According to DFT-PBE, Ba₂Au₃Sb₃O₈ (R32, rhombohedral) has an E_f of -1.02 eV per atom.
According to DFT-PBEsol, a free-standing 2D crystal of WAsBr (+0.5% equibiaxial in-plane strain) (remark: doubtful) has an ionization potential (IP) of 5.95 eV.
At the rigid-ion Morse (force field) level, Ba₂SrTi₃O₉ (Amm2, orthorhombic) (remark: doubtful) shows an incompressibility of 164 GPa.
According to DFT-r2SCAN, Mg₂CoB₂O₆ (Pnnm, orthorhombic) has a highest spin magnetic moment among all atomic sites of 2.670 Bohr magnetons.
According to DFT-PBE, cubic WO₃ (uniaxial strain ∥ [111]: +3%, transverse dimensions constant) has a minimum optical phonon frequency ω_min at the Γ point (imaginary modes negative) of -339.9 1/cm.
According to PET-OMat-S (machine-learned potential), ordered Sc₀.₆₂₅In₀.₃₇₅N (Pmm2, orthorhombic) has a minimum optical phonon frequency ω_min at the Γ point (imaginary modes negative) of 102.4 1/cm.
According to r²SCAN+D3(BJ)-ATM, alpha-quartz SiO₂ (+1% (0001) biaxial strain) has a static dielectric constant κ of 4.5. In the lab, unstrained SiO2 (quartz, P3121) shows a static permittivity of 4.5 (at 1.8 GHz).
According to DFT-PBE, NaZnHBr₂ (Pmmm, orthorhombic) (external pressure of 5 GPa) has a volume of 18.3 Å3/atom.